DFT results

the gas-phase dissociative ionization e⁻ + InEtCl2 → InEtCl + Cl⁺ + 2 e⁻
functional: CCSD(T)//ωB97X-D3(BJ)
remark: not checked against measurements
0 K thermochemical limit for the reaction: 16.79 eV

InGaZnO4 (amorphous), O atom (of a hydroxyl; neighbours In at 2.12 Å (which has 6 O), In at 2.12 Å (6 O); H at 0.963 Å; 0.96 Å from the defect) at an O vacancy holding two H (charge +2; as one H on metal and a hydroxyl; the missing O was bonded to 2 Ga and 1 Zn; nearest metals Ga at 1.8 Å, Ga at 1.9 Å, Zn at 2.5 Å, Zn at 3.9 Å and Ga at 3.9 Å)
functional: HSE06 ΔSCF on r²SCAN geometries
remark: a learned potential made the glass; without the cell's charged background, about 0.2 eV higher per unit of positive charge
ΔE_B(O 1s) with respect to the pristine-film O average: 0.71 eV

rupture of the silicon–oxygen bond of the low-k organosilicate model compound Si(OSiH3)2(CH3)-OSiH3 by the HF2⁻ anion in an aqueous medium, associative pathway, 3 additional explicit waters, etchant concentration 1 mol/L
functional: r²SCAN-D4/SMD//B3LYP-D4
remark: this method missed its lab check; the change with temperature is unreliable
log10 of the pseudo-first-order Eyring rate constant per bond in s⁻¹ at 80 °C and 1 mol/L etchant: 2.2

gas-phase reaction Zr(vinyl)(NMe2)3 → Zr(NMe2)3 + vinyl
functional: a collision-limit estimate on r²SCAN-D4//PBE0-D3(BJ)
remark: not checked against measurements
upper bound on log10(k∞/s⁻¹) at 200 °C: -16.8
upper bound on log10(k∞/s⁻¹) at 300 °C: -10.6
upper bound on log10(k∞/s⁻¹) at 400 °C: -6.2

clean W(110) surface, reaction Hf(NMe2)4 → C8H23HfN4* + H* (by C-H scission; Hf(NMe2)4 = tetrakis(dimethylamido)hafnium) at a full inhibitor layer of diethyl sulfide (bound by Et2S → C2H5S* + C2H5*; 2.7 per nm²), less one molecule per cell,, A = 1.48 nm², P = 10 Pa
functional: transition-state theory on r²SCAN+rVV10
remark: not checked against measurements; an unconfirmed saddle; the inhibitors move aside, over an unknown barrier; with estimated vibrations
Arrhenius activation energy referenced to the adsorbed state at 250 °C: 0.37 eV
log10 of the first-order pre-exponential factor for reaction of the adsorbed species in s⁻¹ at 250 °C: 8.5
log10 k_fwd (k_fwd in s⁻¹, adsorbed reactant) at 250 °C: 4.9
log10(k_rev/s⁻¹) at 250 °C: 4.6
decadic logarithm of the reaction probability per incident molecule at 250 °C: -5.8

amorphous SiO2 with 4.1 OH per nm², AlCl3 adsorbed, 1.45 nm² cell
functional: transition-state theory on rev-vdW-DF2//r²SCAN+rVV10
remark: not checked against measurements; one patch of a glass that a learned potential made; the reference surface relaxed to a lower form; the slab has a lower form
Arrhenius activation energy of molecular desorption at 250 °C: 1.59 eV
log10 of the rate constant for non-dissociative desorption in s⁻¹ at 150 °C: -1.8
log10 of the rate constant for non-dissociative desorption in s⁻¹ at 250 °C: 1.8
log10 of the rate constant for non-dissociative desorption in s⁻¹ at 350 °C: 4.3
log10 of the rate constant for non-dissociative desorption in s⁻¹ at 450 °C: 6.0

Si substituted at the Ti position in non-crystalline Ti38B25N37, site-averaged
functional: PBEsol on r²SCAN geometries
remark: not checked against measurements; a learned potential made the glass
E_sub with μ_Si and μ_Ti set to the bulk elements: 2.86 eV

clean Cu(111) surface, reaction Ru(EtCp)(NC4H4) → Ru(EtCp)* + NC4H4* (Ru(EtCp)(NC4H4) = (ethylcyclopentadienyl)(pyrrolyl)ruthenium), A = 0.88 nm², P = 10 Pa
functional: transition-state theory on r²SCAN+rVV10
remark: this method missed its lab check on sticking probabilities; a lower, reacted state exists; crowded by its periodic images
log10 of the first-order pre-exponential factor for reaction of the adsorbed species in s⁻¹ at 250 °C: 13.5
log10 k_fwd (k_fwd in s⁻¹, adsorbed reactant) at 250 °C: 0.8

a-GaZnO (Ga:Zn = 5:1), O atom (bonded to 2 Ga and 1 Zn; 3.90 Å from the defect) at an O vacancy (charge +2; the missing O was bonded to 3 Ga and 1 Zn; nearest metals Ga at 2.1 Å, Ga at 2.3 Å, Ga at 2.8 Å, Zn at 2.9 Å and Ga at 3.1 Å)
functional: HSE06 on r²SCAN geometries
remark: such values missed their lab check; a learned potential made the glass; includes a lasting rearrangement of the glass
¹⁷O C_Q: 5.27 MHz

clean Co(0001) surface, reaction Ru(tmm)(CO)3 → C7H5O3Ru* + H* (by C-H scission; Ru(tmm)(CO)3 = tricarbonyl(trimethylenemethane)ruthenium) at a full inhibitor layer of 3-hexyne (bound by hexyne → C6H9* + ½ H2; 3.4 per nm²), less one molecule per cell,, A = 1.47 nm² per cell
functional: rev-vdW-DF2//r²SCAN+rVV10
remark: not checked against measurements; the reference layer relaxed to a lower form
reaction energy with the products still adsorbed, referenced to the separated reactants: -0.27 eV

gaseous IrOCl2, name: dichlorooxoiridium
functional: binary-encounter-Bethe (BEB) theory on Hartree-Fock orbitals with an ωB97M-V threshold
remark: not checked against measurements; its ionization threshold is unsure; Hartree-Fock's electronic state may differ from DFT's
total electron ionization (EI) cross-section maximum: 11.4 Å²
energy of the electron-impact ionisation cross-section maximum: 82 eV

substitutional N at the O site in a-InGaZnO with In:Ga:Zn = 1:3:2, E_F = E_C, μ = ½E(N2) and ½E(O2), site with original d(O–Ga) = 1.84 Å, d(O–Zn) = 1.89 Å, d(O–In) = 2.16 Å
functional: r²SCAN
remark: a learned potential made the glass; not checked against measurements, and a related check on crystals missed; a single hole may be bound too weakly; one site in one model; may include the glass's own relaxation
formation energy of the defect in the 0 charge state: 4.38 eV

rutile TiO2 with 2 Ga for Ti and 2 Cl for O in 8 formula units, lowest arrangement found, stress-free, space group Cm
functional: r²SCAN+rVV10
remark: not checked against measurements
effective coordination number (ECoN) of Ga: 4.9
maximum displacement of gallium atoms from their ideal sites: 0.36 Å
maximum displacement of oxygen atoms from their ideal sites: 0.28 Å
maximum displacement of chlorine atoms from their ideal sites: 0.09 Å

HfF4(100) with one added HfF4 unit, reaction Hf* + 4 F* + 4 SiCl4(g) → HfCl4(g) + 4 SiFCl3(g) at the added Hf atom (originally bonded to 6 F), surface area of 1.52 nm² per cell
functional: HSE06-D3(BJ)//r²SCAN+rVV10
remark: r2SCAN+rVV10 missed its lab check on which materials etch
overall reaction energy per atom removed: 0.45 eV

Ru(0001), with a full layer of H in fcc hollows, O atom (bonded to O, and to Ru of the surface; one of 2 alike) of intact adsorbed O3, coverage 0.99 per nm²
functional: r²SCAN ΔSCF on r²SCAN+rVV10 geometries
remark: at best metastable, as a reacted form is lower; a bond of the surface opens
O 1s binding energy (referenced to the Fermi level, calibrated to one measured line): 530.38 eV

cubic indium sesquioxide, W substitutional on In paired with a vacant In site (WIn–VIn), charge 0, on the In site with 6 O at 2.18 Å and the In site with 6 O at 2.13 to 2.23 Å, atom: W with 6 O at 1.81 to 2.15 Å, part of the defect
functional: r²SCAN
ground-state partial charge on tungsten from Bader analysis: 2.99 e

the gas-phase dissociative ionization e⁻ + Te(OH)(OiPr) → Te(OiPr) + OH⁺ + 2 e⁻
functional: r²SCAN-D4//ωB97X-D3(BJ)
remark: not checked against measurements
0 K thermochemical limit for the reaction: 15.76 eV

the reaction SiI2N(C(CH3)(NCH3))(CH3)* → SiIN(C(CH3)(NCH3))(CH3)* + I* on Sc/Si-terminated ScSi(010) (axes c < a < b)
functional: RPBE//rev-vdW-DF2
remark: not checked against measurements; the program warned about an electronic state
ΔE of reaction with adsorbates at infinite separation: -2.10 eV

hydroxylated monoclinic HfO2(-111), with 2.3 terminal OH and 2.3 bridging OH per nm², reaction O-H* + SiH3(NSi2H6) → O-SiH3* + disilazane (first ligand exchange), 1.31 nm² cell
functional: HSE06-D3(BJ)//r²SCAN+rVV10
remark: not checked against measurements; a more strongly bound state lies off this path
adsorption energy of the reactant before it reacts (negative values mean binding): -1.15 eV

reaction Ir(CH2CHCHCH2)Cp(g) + 5/8 CH3OH(g) → Ir(s) + 9/4 CH2CHCHCH2(g) + 5/8 CO(g)
functional: rev-vdW-DF2
remark: this method missed its lab check, putting depositions too far uphill
reaction energy (electronic): 0.31 eV
reaction Gibbs energy at 200 °C with all gaseous species at partial pressures of 1 bar: -0.97 eV
reaction Gibbs energy at 300 °C with all gaseous species at partial pressures of 1 bar: -1.22 eV
reaction Gibbs energy at 400 °C with all gaseous species at partial pressures of 1 bar: -1.46 eV

vacuum-separated ZrO2 (011) slab containing 8 cation planes and constructed from the non-centrosymmetric orthorhombic structure (space group Pca2_1), top and bottom surfaces each losing 2 O per 38 Å² cell and gaining 2 F per O lost, polar direction c
functional: r²SCAN on r²SCAN+rVV10 geometries
remark: not checked against measurements; includes the effect of the field from its faces' net charge; it may have no barrier to the lower form; only metastable
area-normalized excess energy ΔE/2A (average of both faces, relative to the crystal and free HF and H2O at 0 K): -0.371 J m⁻²
ΔE vs. bulk m-phase (P21/c) and free HF and H2O at 0 K: -59.7 meV per cation

Hf(C2H3O2)(OH)5²⁻ ion in water solution, distorted pentagonal bipyramidal, singlet, ligand bound by 2 carboxyl O; ligand, in any protonation state: acetate
functional: B3LYP-D4/C-PCM with no outer waters
shortest Hf–O(carboxyl) bond length: 2.414 Å
greatest interatomic distance between hafnium and a carboxyl oxygen bonded to it: 2.425 Å
min. bond length (Hf-OH): 2.102 Å
longest Hf–O(hydroxo) distance: 2.125 Å

CHCHCH adsorbed on the Mo (110) facet
functional: rev-vdW-DF2
remark: this method missed its lab check
formation energy ΔE_f with respect to gaseous CH4 and H2: 1.71 eV

a-InGaO (In:Ga = 1:1), O atom (bonded to 2 In and 1 Ga; 2.99 Å from the defect) at interstitial H (charge -1; as H on metal; nearest metals Ga at 1.7 Å, In at 2.0 Å, In at 2.7 Å, Ga at 3.0 Å and In at 3.6 Å)
functional: LAK on r²SCAN geometries
remark: such values missed their lab check; a learned potential made the glass; usually not the lowest form at this charge; the sign means little, as η is near 1
¹⁷O C_Q: -4.55 MHz